DFT results

a-TiO2 (4.1 OH/nm²), reaction O-H* + Hf(NMe2)4 → O-Hf(NMe2)3* + HNMe2 (Hf(NMe2)4 = tetrakis(dimethylamido)hafnium) at a full inhibitor layer of acetic acid (bound by AcOH + OH* → C2H3O2* + H2O; 4.1 per nm²), less one molecule per cell,, 1.46 nm² cell, gas at 10 Pa; transition-state theory on optB88-vdW//r2SCAN+rVV10 (remark: not checked against measurements; from a constrained structure, not a true saddle; one patch of a glass that a learned potential made; with estimated vibrations); log10 k_r (reverse reaction, k_r in s⁻¹) at 250 °C 2.7; log10 of the reactive sticking coefficient at 250 °C 0.0
phosphosilicate glass (PSG) with P:Si = 1:8 (Si32P4O74 model), one CO2 molecule, at one cell's bottleneck, in a ring of 8 Si, 2 P and 10 O atoms, centred 2.21 Å from the nearest atom of the undisturbed glass, closest contact C to O 2.60 Å, at the transition state; r2SCAN+rVV10 (remark: the glass is a bond-switching model); highest harmonic eigenfrequency of the guest with the glass immobilised 2410 1/cm; 2nd highest harmonic frequency of the guest (host atoms fixed) 1350 1/cm; 3rd largest harmonic wavenumber of the guest species with the host immobilized 650 1/cm; 4th highest harmonic frequency of the guest (host atoms fixed) 600 1/cm; 5th highest harmonic frequency of the guest (host atoms fixed) 220 1/cm; 6th highest harmonic frequency of the guest (host atoms fixed) 180 1/cm
reaction Ni(CH2CHCH2)(Cp)* → Ni(Cp)* + CH2CHCH2* on Al/Ni-terminated NiAl(110) precovered with 12.8 Al per nm², 0.94 nm² cell; rev-vdW-DF2 (remark: this method missed its lab check on clean surfaces' barriers; DFT didn't follow the whole path; it binds differently on the clean surface; the clean surface's value is doubtful); difference in gas-referenced transition-state energy between the covered and clean surfaces (covered − clean) -0.88 eV
3R-MoS2, Fe_Mo center; r2SCAN+rVV10; unpaired electron count at charge +1 1; unpaired electron count at charge -1 3; unpaired electron count at charge -2 4; Fe site-projected magnetic moment inside the PAW augmentation sphere, defect charge +1 0.94 μB; Fe site-projected magnetic moment inside the PAW augmentation sphere, defect charge -1 1.94 μB; Fe site-projected magnetic moment inside the PAW augmentation sphere, defect charge -2 2.73 μB
the reaction O2* → 2 O* on Si-terminated tetragonal MoSi2(112) precovered with 7.3 O per nm², 1.24 nm² cell; RPBE//rev-vdW-DF2 (remark: the surface itself rearranges; the layer rearranges into a lower form than its reference; an adsorbed state may be short-lived; it may split as it lands; the layer has a lower arrangement that the search missed; counts from the reactant's rearranged layer; the top may be too high, as its layer is in a higher form than the reactant's; may include a further rebuilding of the surface); barrier height from the adsorbed reactant to the transition state 0.68 eV
zinc blende AlN co-doped with 16.7% Li and 16.7% V on the cation sites, stress-free, one quasi-random Al32Li8V8N48 cell; DFT-LDA (remark: not checked against measurements; an electronic state is unsure); a 4.370 Å
a-SiO2 (4.1 OH/nm²), reaction O-[C5H13O2Si]* + Hf(NEtMe)4 → O-Hf(NEtMe)3* + [C5H13O2Si]NEtMe (Hf(NEtMe)4 = tetrakis(ethylmethylamido)hafnium) at a full inhibitor layer of trimethoxy(propyl)silane (bound by Si(nPr)(OMe)3 + H* → SiC5H13O2* + CH4O; 2.8 per nm²), less one molecule per cell,, 1.45 nm² cell; optB88-vdW//r2SCAN+rVV10 (remark: not checked against measurements; crowded by its periodic images; one patch of a glass that a learned potential made; the slab has a lower form); E_a from the adsorbed state 2.44 eV
LaAg2 (Imma), r2SCAN structure, axes a < b < c; r2SCAN + spin-orbit coupling + Boltzmann transport with a constant mean free path (remark: not checked against measurements); orbital MR (B ⊥ I, Bλ = 100 T nm, three-axis average) 2.7 %; orbital MR (B ⊥ I, Bλ = 1000 T nm, three-axis average) 67 %; orbital contribution to the longitudinal magnetoresistance at Bλ = 100 T nm, averaged over x, y and z 0.86 %; orbital contribution to the longitudinal magnetoresistance at Bλ = 1000 T nm, averaged over x, y and z 19 %
gaseous SnOI2, name: diiodooxotin; binary-encounter-Bethe (BEB) theory on Hartree-Fock orbitals with an ωB97M-V threshold (remark: not checked against measurements); total ionization cross section at an incident electron energy of 70 eV 14.4 Å²; total ionization cross section at an incident electron energy of 100 eV 13.4 Å²; total ionization cross section at an incident electron energy of 200 eV 10.1 Å²; total ionization cross section at an incident electron energy of 500 eV 5.67 Å²; total ionization cross section at an incident electron energy of 1000 eV 3.37 Å²
Al-doped monoclinic Hf0.5Zr0.5O2 (P21/c) with Al on 12.5% of cation sites and charge-compensating vacancies on 3.12% of O sites, clamped to the polar phase's (001) plane at +2% biaxial strain, in its own lowest orientation, one quasi-random Hf14Zr14Al4O62 cell; HSE06 on r2SCAN+rVV10 geometries (remark: not checked against measurements); calculated energy gap (counting any defect levels) 5.38 eV
Ru(0001) with a quarter monolayer of atomic oxygen adsorbed at hcp hollows in a (2×2) arrangement, C atom (in C6H5S; bonded to 2 C and S, and to Ru of the surface) of reacted PhSH (split into C6H5S (on O and Ru) and H (on Ru)), coverage 0.99 per nm²; PBEsol ΔSCF on r2SCAN+rVV10 geometries (remark: its lab check passed, but had no case like this; other products may be lower); binding energy of the C 1s photoemission line (zero at the Fermi level, calibrated using one measured line) 284.39 eV
F in place of one Ru atom 4.3 Å below the Al-terminated RuAl(100) surface, F relaxes off the site; RPBE on rescaled rev-vdW-DF2 geometries (remark: the same calculation in rev-vdW-DF2 missed its lab check on pure metals); incorporation energy of F in place of Ru (F supplied by gaseous HF minus ½ H2, displaced atom going to crystalline Ru) 2.51 eV